DFT results

According to HSE06+D3(BJ), AuGaSSe in No. 156 has a computed E$_g$ of 0.00 eV.